First-principles data

* Sc₂Fe₃Si (#194), (10-12) slab: r2SCAN workfunction 3.32 eV
* LiCu₃ (#139), (100) slab: r2SCAN workfunction 3.84 eV
* Cu₆InGe (#187), (11-20) slab: r2SCAN+rVV10 workfunction 4.44 eV
* ZrCuGeAs (#129), (111) slab: r2SCAN workfunction 4.33 eV
* Co₆InGe (#123), (112) slab: r2SCAN workfunction 4.75 eV
* Fe₃Co₇ (#12), (010) slab: r2SCAN workfunction 4.83 eV
* TbMnSi2 (Cmcm), (150) surface: r2SCAN workfunction 3.91 eV
* MnFeGa (#62), (013) slab: r2SCAN workfunction 4.32 eV
* Cu2TiAl (Fm-3m), (110) surface: r2SCAN workfunction 4.63 eV
* Ti₃V₂Ge₃ (#193), (11-22) slab: r2SCAN workfunction 4.17 eV
* MnNi2 (Immm), (010) surface: r2SCAN workfunction 3.76 eV
* LaGa₂Al₂ (#139), (110) slab: r2SCAN workfunction 3.80 eV
* SrCd₂Ga₂ (#139), (110) slab: r2SCAN workfunction 3.66 eV
* SrTa₂Ir₂ (#139), (001) slab: r2SCAN workfunction 2.48 eV
* SrPt₂Al₂ (#139), (102) slab: r2SCAN workfunction 3.19 eV
* BaMg₅Sn₂ (#71), (103) slab: r2SCAN workfunction 3.88 eV
* MnCoGa (I4mm), (110) surface: r2SCAN workfunction 4.58 eV
* TiCuSiAs (#129), (111) slab: r2SCAN workfunction 4.50 eV
* BaPdO3 (Pm-3m), (211) surface: r2SCAN workfunction 5.45 eV
* LaBi (#225), (100) slab: r2SCAN+rVV10 workfunction 3.82 eV
* Co₂FeGa (#225), (210) slab: r2SCAN workfunction 4.28 eV
* Y5Si3 (P63/mcm), (10-12) surface: r2SCAN workfunction 3.39 eV [lab value: Y5Si3 (P63/mcm): work function 3.5 eV]
* Y₂Mo₃Si₄ (#14), (110) slab: r2SCAN workfunction 2.81 eV
* BiCuOTe (P4/nmm), (102) surface: r2SCAN workfunction 4.02 eV
* CaBi₂ (#63), (131) slab: r2SCAN+rVV10 workfunction 3.96 eV
* YFe2Si2 (I4/mmm), (105) surface: r2SCAN workfunction 3.70 eV
* Zr₂Nb₂C₃ (#12), (31-1) slab: r2SCAN workfunction 3.77 eV
* Ti₄GeN₃ (#194), (10-12) slab: r2SCAN workfunction 3.31 eV
* AlB2-type VB₂ (#191), (10-11) slab: r2SCAN workfunction 4.68 eV [lab value: VB2 (P6/mmm): work function 3.95 eV (Richardson work function, thermionic emission)]
* Y₂Ga₇ (#12), (110) slab: r2SCAN workfunction 4.09 eV
* cubic perovskite BaMoO₃ (#221), (110) slab: r2SCAN workfunction 3.72 eV
* eta2-CuAl, (20-1) slab: r2SCAN workfunction 4.25 eV